Relaxed structures from a DFT study of F on N's site at the coherent twin boundary through the cations on (111) in ZrN (Fm-3m)

They can include metastable forms and reference structures, such as a clean host or a free molecule. Learned potentials proposed many of the starting structures, and made any amorphous part.

A guest at one site (FN125Zr126), relaxed in r2SCAN:
252
Lattice="9.7285 0 0 -4.8643 8.4252 0 0 0 37.2119" pbc="T T T"
Zr 4.864 0.921 1.258
Zr 0 3.745 1.277
Zr 3.23 3.752 1.258
Zr 6.499 3.752 1.258
Zr -1.621 6.553 1.277
Zr 1.621 6.553 1.277
Zr 1.747 1.008 1.383
Zr 7.982 1.008 1.383
Zr 4.864 6.408 1.383
N 0 1.859 2.564
N 3.261 1.883 2.612
N 6.468 1.883 2.612
N -1.623 4.68 2.601
N 1.623 4.68 2.601
N 4.864 4.66 2.612
N -3.254 7.496 2.564
N 0 7.491 2.601
N 3.254 7.496 2.564
Zr 0 0 3.903
Zr -1.6 2.809 3.926
Zr 1.6 2.809 3.926
Zr 4.864 2.808 3.894
Zr -3.232 5.635 3.926
Zr 0 5.617 3.9
Zr 3.232 5.635 3.926
Zr -1.631 8.407 3.926
Zr 1.631 8.407 3.926
N 1.627 0.939 5.274
N 4.864 0.945 5.269
N 8.101 0.939 5.274
N 3.25 3.74 5.269
N 6.478 3.74 5.269
N 0 3.761 5.279
N -1.607 6.544 5.279
N 1.607 6.544 5.279
N 4.864 6.546 5.274
Zr 0 1.867 6.572
Zr 3.24 1.871 6.587
Zr 6.488 1.871 6.587
Zr -1.621 4.681 6.577
Zr 1.621 4.681 6.577
Zr 4.864 4.683 6.587
Zr -3.248 7.492 6.572
Zr 0 7.489 6.577
Zr 3.248 7.492 6.572
N 0 0 7.86
N -1.62 2.808 7.853
N 1.62 2.808 7.853
N 4.864 2.808 7.854
N -3.243 5.619 7.853
N 0 5.617 7.853
N 3.243 5.619 7.853
N -1.623 8.424 7.853
N 1.623 8.424 7.853
Zr 1.621 0.936 9.255
Zr 4.864 0.936 9.255
Zr 8.108 0.936 9.255
Zr 0 3.746 9.255
Zr 3.242 3.745 9.255
Zr 6.486 3.745 9.255
Zr -1.621 6.552 9.255
Zr 1.621 6.552 9.255
Zr 4.864 6.553 9.255
N 0 0 10.657
N 3.242 0.001 10.656
N 6.487 0.001 10.656
N -1.622 2.807 10.656
N 1.622 2.807 10.656
N 4.864 2.808 10.658
N -3.244 5.617 10.656
N 0 5.617 10.656
N 3.244 5.617 10.656
Zr 0 1.872 11.937
Zr 3.243 1.872 11.936
Zr 6.486 1.872 11.936
Zr -1.622 4.68 11.934
Zr 1.622 4.68 11.934
Zr 4.864 4.681 11.936
Zr -3.243 7.489 11.937
Zr 0 7.489 11.934
Zr 3.243 7.489 11.937
N 1.621 0.936 13.242
N 4.864 0.937 13.242
N 8.107 0.936 13.242
N 0 3.746 13.241
N 3.243 3.744 13.242
N 6.485 3.744 13.242
N -1.62 6.552 13.241
N 1.62 6.552 13.241
N 4.864 6.553 13.242
Zr 0 0 14.592
Zr 3.242 0 14.591
Zr 6.486 0 14.591
Zr -1.621 2.808 14.591
Zr 1.621 2.808 14.591
Zr 4.864 2.808 14.591
Zr -3.243 5.618 14.591
Zr 0 5.617 14.592
Zr 3.243 5.618 14.591
N 0 1.872 15.912
N 3.244 1.873 15.911
N 6.485 1.873 15.911
N -1.621 4.681 15.911
N 1.621 4.681 15.911
N 4.864 4.679 15.911
N -3.243 7.489 15.912
N 0 7.489 15.911
N 3.243 7.489 15.912
Zr 1.622 0.936 17.223
Zr 4.864 0.935 17.224
Zr 8.107 0.936 17.223
Zr 0 3.744 17.223
Zr 3.242 3.745 17.224
Zr 6.486 3.745 17.224
Zr -1.622 6.553 17.223
Zr 1.622 6.553 17.223
Zr 4.864 6.553 17.223
N 0 0 18.55
N 3.242 0 18.55
N 6.486 0 18.55
N -1.621 2.808 18.55
N 1.621 2.808 18.55
N 4.864 2.808 18.549
N -3.243 5.617 18.55
N 3.243 5.617 18.55
N 0 5.617 18.551
Zr 0 1.873 19.877
Zr 3.243 1.872 19.876
Zr 6.486 1.872 19.876
Zr -1.622 4.68 19.876
Zr 1.622 4.68 19.876
Zr 4.864 4.681 19.876
Zr -3.243 7.489 19.877
Zr 0 7.49 19.876
Zr 3.243 7.489 19.877
N 1.622 0.936 21.188
N 4.864 0.936 21.189
N 8.107 0.936 21.188
N 0 3.746 21.189
N 3.243 3.744 21.189
N 6.486 3.744 21.189
N -1.62 6.552 21.189
N 1.62 6.552 21.189
N 4.864 6.553 21.188
Zr 0 0 22.507
Zr 3.242 0 22.509
Zr 6.486 0 22.509
Zr -1.621 2.808 22.509
Zr 1.621 2.808 22.509
Zr 4.864 2.808 22.508
Zr -3.244 5.617 22.509
Zr 0 5.617 22.508
Zr 3.244 5.617 22.509
N 0 1.872 23.858
N 3.244 1.873 23.859
N 6.484 1.873 23.859
N -1.621 4.681 23.858
N 1.621 4.681 23.858
N 4.864 4.679 23.859
N -3.243 7.489 23.858
N 0 7.488 23.858
N 3.243 7.489 23.858
Zr 1.621 0.936 25.163
Zr 4.864 0.936 25.166
Zr 8.107 0.936 25.163
Zr 0 3.744 25.164
Zr 3.242 3.745 25.166
Zr 6.486 3.745 25.166
Zr -1.621 6.553 25.164
Zr 1.621 6.553 25.164
Zr 4.864 6.553 25.163
N 0 0 26.443
N 3.242 -0.001 26.444
N 6.487 -0.001 26.444
N -1.62 2.808 26.444
N 1.62 2.808 26.444
N 4.864 2.808 26.444
N -3.243 5.618 26.444
N 0 5.617 26.442
N 3.243 5.618 26.444
Zr 0 1.872 27.845
Zr 3.244 1.873 27.845
Zr 6.485 1.873 27.845
Zr -1.622 4.68 27.845
Zr 1.622 4.68 27.845
Zr 4.864 4.68 27.845
Zr -3.243 7.489 27.845
Zr 0 7.49 27.845
Zr 3.243 7.489 27.845
N 0 0 29.24
N 3.241 0.001 29.247
N 6.487 0.001 29.247
N 1.621 2.807 29.247
N 4.864 2.808 29.247
N 8.107 2.807 29.247
N 0 5.617 29.246
N 3.244 5.618 29.247
N 6.484 5.618 29.247
Zr 1.616 0.933 30.528
Zr 4.864 0.936 30.523
Zr 8.112 0.933 30.528
Zr 0 3.742 30.513
Zr 3.243 3.745 30.523
Zr 6.486 3.745 30.523
Zr -1.624 6.554 30.513
Zr 1.624 6.554 30.513
Zr 4.864 6.559 30.528
N 0 1.879 31.826
N 3.257 1.881 31.821
N 6.471 1.881 31.821
N -1.614 4.685 31.831
N 1.614 4.685 31.831
N 4.864 4.664 31.821
N -3.237 7.486 31.826
N 0 7.48 31.831
N 3.237 7.486 31.826
Zr 0 0 33.196
Zr 3.233 0.019 33.174
Zr 6.495 0.019 33.174
Zr 1.633 2.791 33.174
Zr 4.864 2.808 33.2
Zr 8.096 2.791 33.174
Zr 0 5.617 33.206
Zr 3.264 5.616 33.174
Zr 6.465 5.616 33.174
N 1.61 0.93 34.536
N 4.864 0.935 34.499
N 8.118 0.93 34.536
N 3.242 3.745 34.499
N 6.487 3.745 34.499
N 0 3.765 34.488
N -1.603 6.543 34.488
N 1.603 6.543 34.488
N 4.864 6.566 34.536
Zr 0 2.017 35.717
Zr -3.118 7.417 35.717
Zr 3.118 7.417 35.717
Zr 3.243 1.872 35.823
Zr 6.485 1.872 35.823
Zr -1.635 4.673 35.842
Zr 1.635 4.673 35.842
Zr 4.864 4.68 35.823
Zr 0 7.504 35.842
F 0 0 37.156
N 3.196 0 37.156
N 6.532 0 37.156
N -1.598 2.768 37.156
N 1.598 2.768 37.156
N 4.864 2.808 37.156
N 0 5.617 37.156
N -3.266 5.657 37.156
N 3.266 5.657 37.156
